[PBEsol] orthorhombic BaNi3O4 in Cmmm, no. 65 (remark: not the ground state): formation enthalpy = -1.27 eV per atom
[r2SCAN] orthorhombic Nb2WCo5Ni4 in Pmm2, no. 25 (remark: doubtful: it includes the strain energy of another functional's geometry): formation enthalpy = -0.05 eV per atom
[LDA] WMoSSe2Te in P3m1 (remark: doubtful: it includes the strain energy of another functional's geometry): formation enthalpy = -0.58 eV per atom
[PBEsol] cubic GaPbBi2 in Fm-3m, no. 225: formation enthalpy = 0.11 eV per atom
[PBEsol] tetragonal NbZn2 in I4/mmm, no. 139: formation enthalpy = -0.10 eV per atom
[MS1] trigonal Zr3S3Se2Te in P3m1, no. 156 (remark: doubtful: it includes the strain energy of another functional's geometry): formation enthalpy = -1.44 eV per atom
[PBEsol] cubic Pb2FeBiO6 in Fm-3m, no. 225 (remark: doubtful): formation enthalpy = -1.05 eV per atom
[N12] orthorhombic NaZn2AlSe4 in Aem2, no. 39: formation enthalpy = -0.71 eV per atom
[rVV10] triclinic C10H15N3S8 in P1, no. 1: formation enthalpy = -0.06 eV per atom
[HSE06] tetragonal silver zinc phosphate (AgZnPO4) in I-4, no. 82: formation enthalpy = -1.77 eV per atom
[PET-OMat-S (machine-learned potential)] rhombohedral Pt3CuSi6 in R-3m, no. 166: formation enthalpy = -0.36 eV per atom
[PBEsol] rhombohedral Sc2InSbO6 in R3, no. 146: formation enthalpy = -2.49 eV per atom
[PBEsol+D3(BJ)] monoclinic LiGe2P3 in Cm, no. 8 (remark: doubtful: it includes the strain energy of another functional's geometry): formation enthalpy = -0.06 eV per atom
[rVV10] monoclinic C6H6N2OS2 in P21, no. 4: formation enthalpy = -0.14 eV per atom
[rev-vdW-DF2] trigonal Nb2Sn3S2Se8 in P3m1, no. 156: formation enthalpy = -0.53 eV per atom
[mBEEF] rhombohedral Hg4SrAs2 in R-3m, no. 166: formation enthalpy = -0.21 eV per atom